DFT results

PBEsol on r²SCAN+rVV10 geometries gives a substrate-free Hf0.5Zr0.5O2 film with a thickness of 6 cation layers, cut parallel to the (100) plane of the polar Pca21 crystal (polar direction c, Hf and Zr on alternate planes, 1×2 cell, adsorbate-free, 1 Ca on the Hf sublattice with 1 O vacancy per 51 Å² cell, dopants in the innermost layers) (remark: not checked against measurements; the doped film is only metastable; includes a rearrangement of a face) a solution energy (taking up rock-salt CaO and giving off monoclinic HfO2) of 1.039 eV per Ca.